Computed values

- amorphous ZrO2, reaction Zr-O + CH3OH → Zr-OCH3 + H-O of one molecule with one Zr-O bond, at one 2.01 Å bond picked for a low transition state, with the attacked Zr bonded to 7 O, and the leaving O to 2 Zr at an angle of 150° to the bond, in the product: r2SCAN+rVV10 (remark: a learned potential made the glass; other bonds change too; the molecule falls apart with no barrier) net Bader charge of the zirconium atom under attack 2.66 e, Bader charge on the leaving O atom -1.32 e, Bader effective charge of the O atom originating from the molecule -1.25 e, net atomic charge of the transferred H from Bader analysis 0.61 e